Simulation summary

| Crystal | Space group | Case | Method | Remark | Result | experimental value |
|---|---|---|---|---|---|---|
| Mn3Co3Pt2 | P-4m2 | - | PET-OMat-S (machine-learned potential) | - | volume per atom 12.7 Å3/atom | - |
| dhcp Co | P63/mmc | - | DFT (PBEsol) | - | crystallographic density Dx 9.418 g/cm^3; mean distance to the closest neighbouring atom 2.443 Å; lattice constant a 2.455 Å; c lattice constant 7.960 Å; minimum distance from Co to any other atom 2.443 Å | Co (α, hcp, P63/mmc): density = 8.9 g/cm³ (293 K) |
| HfMoSi2C4 | P3m1 | biaxial ε∥ = -3%, (0001) plane | r2SCAN meta-GGA | - | energy difference ΔE with respect to the unstrained lattice 29.82 meV per atom; average in-plane normal stress (+ tensile, − compressive) -13.42 GPa | - |
| GeSiO4 | Cc | +1% biaxial strain in the (100) plane | DFT (PBEsol) | - | volume per atom 15.3 Å3/atom | - |
| Fe2Co7Pt | P3m1 | - | DFT (PBE) | - | net spin moment 1.68 μB/atom | - |
| ScBN2 | P-3m1 | - | rev-vdW-DF2 | - | volume per atom 9.9 Å3/atom | - |
| titanium orthosilicate | P2 | - | r²SCAN+D3(BJ) | without LO-TO splitting | maximum zone-center phonon frequency (no LO-TO splitting) 1116 cm^-1 | - |
| ordered Ge2.5Si0.5N4 | F-43m | - | r2SCAN meta-GGA | - | lattice constant a 8.143 Å; crystallographic density Dx 6.191 g/cm^3; mean distance to the closest neighbouring atom 1.881 Å | - |
| Ba2TiMnO6 | P4/mmm | - | PET-OMat-S (machine-learned potential) | not the ground state | C44 109.8 GPa | - |
| ordered GeS0.125Se0.875 | Pm | under uniaxial strain of +1.2% in the [010] direction | HSE06@PBE | - | theoretical min. direct gap 1.258 eV | - |
| beta-quartz germanium(IV) oxide | - | - | MACE-MPA-0 (machine-learned potential) | - | total energy with respect to the I-4m2 structure 53.75 meV per atom | - |
| CuTiO2 | R-3m | biaxial ε∥ = +4.5%, (0001) plane | DFT (PBEsol) | - | DOS within ~0.2 eV of EF 0.806 states/eV per atom; Fermi velocity averaged over the Fermi surface 2.051 10⁵ m/s; energy difference ΔE with respect to the unstrained lattice 29.39 meV per atom; average in-plane normal stress (+ tensile, − compressive) 8.352 GPa | - |
| sinoite (disilicon dinitride oxide) | - | -3.6% biaxial strain in (010), no Poisson relaxation | HSE06@PBE | - | theoretical min. direct gap 7.266 eV | - |
| Ti5SiN8 | F-43m | biaxial ε∥ = +2%, (001) plane | r2SCAN meta-GGA | - | crystallographic density Dx 4.234 g/cm^3; mean distance to the closest neighbouring atom 1.917 Å; minimum first-shell coordination distance d_min of Ti 1.939 Å; distance from Ti to its farthest first-shell neighbor 2.132 Å; out-of-plane strain normal to (001) -1.838 % | - |
| Co3Sn2 | R-3m | biaxial ε∥ = +4.5%, (0001) plane | DFT (PBE) | - | DOS within ~0.2 eV of EF 1.309 states/eV per atom; spin polarization near EF -44.99 %; max. atomic spin moment ms 0.781 Bohr magnetons | - |
| B3ScAl2N6 | P31m | - | PET-MAD-S 1.6 (machine-learned potential) | - | volume per atom 8.8 Å3/atom | - |